MACE-MPA-0+D3(BJ) (machine-learned potential) predicts that N replacing O (N_O) (6-fold site) in K2O (dipotassium monoxide) (space group P-3, trigonal) (1 of 9 replaced) has an energy of substitution of 5.1 eV. optB88-vdW predicts that Li3Ag3Sn2 (space group Pmm2, orthorhombic) (with -1% equibiaxial strain parallel to (001) in the ordered crystal's frame) has a near-Fermi-level density of states (DOS, window half-width ≈ 0.4 eV) of 0.268 states/eV per atom. CHGNet 0.3.0 (machine-learned potential) gives a (110)-oriented surface of ScGaAlN3 (space group I4mm, tetragonal) (thickness t = 6.5 Å) a specific surface energy of 0.4 J/m2. HSE06@PBE predicts that a (0001)-oriented surface of corundum-type gallium sesquioxide (thickness t = 6.7 Å) has an electron affinity (EA) of 3.6 eV. Experiment gives Ga2O3 (C2/m) an electron affinity of 4 eV (approximate). PBEsol predicts that TbAl4 (space group Imma, orthorhombic) has a length of lattice vector a of 4.393 Å, a b of 6.159 Å, a cell parameter along the c axis of 13.62 Å, a density ρ of 4.810 g/cm³, a mean nearest-neighbour (NN) spacing of 2.757 Å and an average distance from Tb to its 13 nearest neighbors of 3.068 Å. As measured, TbAl4 (phase not stated) has a density of 4.661 g/cm³ (X-ray density). LDA gives a neutral Hf vacancy (V_Hf) in HfZrO4 (hafnium zirconate) (space group I41/a, tetragonal) (24 atoms per supercell) a computed widest band gap in the vicinity of the Fermi level of 3.367 eV and a computed E_gap (HOMO-LUMO) of 0.000 eV. PET-OMat-S (machine-learned potential) predicts that InZnSiN3 (space group Cc) has a G_VRH of 84.91 GPa, a Young's modulus (Voigt–Reuss–Hill average) of 215.8 GPa, a frequency of the highest optical mode at Γ in the computed cell of 838.3 cm^-1, a Poisson's ratio (Hill) of 0.271, a v_L (polycrystal) of 6.894 km/s and a transverse acoustic velocity v_T in polycrystalline form of 3.865 km/s. PBE predicts that the (100) surface of rutile GeO2 (space group P42/mnm) (8.9 Å film) has a specific surface energy of 0.8 J/m2. SevenNet-0 (machine-learned potential) gives BaSrHfTiO6 (space group I-4, tetragonal) (remark: doubtful: the cell and its end members may not have kept one structure) an excess enthalpy over a mechanical mixture of I-42m BaSrHf2O6 and I-42m BaSrTi2O6 of 5.715 meV per atom. PBEsol gives I replacing Te (I_Te) (site 2 of 3) in Hg2Zn4Se3Te3 (space group P3m1, trigonal) (1 of 9 replaced) a length of lattice vector a of 4.249 Å, a cell parameter along the c axis of 21.27 Å, an average nearest-neighbor distance at the 4-coordinate dopant site of 3.016 Å and a relative change in mean atomic volume of 2.064 %. PBEsol predicts that L12 LaSn3 (space group Pm-3m) has an E_form of -0.7 eV atom⁻¹. In the lab, it shows a formation enthalpy of -253.6 kJ/mol. PBE gives a (110)-oriented surface of ScAlN2 (space group P4/mmm, tetragonal) (thickness t = 6.4 Å) (remark: doubtful: it includes the strain energy of another functional's geometry) a specific surface energy of 0.9 J/m2. PBEsol predicts that NaCu3TiSe4 (space group P-43m, cubic) has an E_form of -0.6 eV atom⁻¹. PBE gives HfZr2SnS8 (space group C2/m) a computed E_gap (HOMO-LUMO) of 0.000 eV. PBE gives a slab model of the (10-10) surface of Sc2Al (≈13 Å thick, Sc → Mg substitution at the outermost Sc sites) a near-Fermi-level density of states (DOS, window half-width ≈ 0.2 eV) of 1.033 states/eV per atom. PBE+D3(BJ) gives a (11-20)-oriented surface of Sn2GeSi (space group R3m, rhombohedral) (4.2 Å film with H-terminated surfaces) an ionization potential of 4.9 eV. r2SCAN gives a (10-11)-oriented surface of OsPt4 (space group R-3m, rhombohedral) (thickness t = 4.8 Å) (remark: doubtful: it includes the strain energy of another functional's geometry) a specific surface energy of 2.0 J/m2. rev-vdW-DF2 predicts that a (110)-oriented surface of MoReS2Te2 (space group Imm2, orthorhombic) (thickness t = 15.3 Å) (remark: doubtful: it includes the strain energy of another functional's geometry) has a specific surface energy of 0.7 J/m2. PET-MAD-S 1.6 (machine-learned potential) predicts that PtCu2 (space group C2/m, monoclinic) has a volume of 13 Å³ per atom. PBEsol predicts that La replacing Zr (La_Zr) in ZrSiC2 (space group P63mc, hexagonal) (1 of 8 replaced) has a length of lattice vector a of 3.347 Å, a cell parameter along the c axis of 11.08 Å, an average nearest-neighbor distance at the 4-coordinate dopant site of 2.339 Å and a relative change in mean atomic volume of 1.971 %. PBE predicts that LaPd2Sb2 (space group P4/nmm, tetragonal) has a near-Fermi-level density of states (DOS, window half-width ≈ 0.4 eV) of 0.382 states/eV per atom. SevenNet-l3i5 (machine-learned potential) gives a (010)-oriented surface of IrPtSi2 (space group P21/m, monoclinic) (thickness t = 3.5 Å) a specific surface energy of 1.1 J/m2. MACE-MPA-0 (machine-learned potential) predicts that MgHgSi2S6 (space group R3) has an elastic tensor component C44 of 15.73 GPa, a frequency of the highest optical mode at Γ in the computed cell of 419.5 cm^-1, a Poisson's ratio (Hill) of 0.306, a v_L (polycrystal) of 5.120 km/s, a transverse acoustic velocity v_T in polycrystalline form of 2.706 km/s and an elastic Debye temperature θ_D of 335.7 K. r2SCAN+D4 predicts that a neutral Se vacancy (V_Se) (site 2 of 3) in Cd5ZnS3Se3 (space group P3m1, trigonal) (48-atom simulation cell, with respect to the elemental phases) has a defect formation energy of 2.9 eV.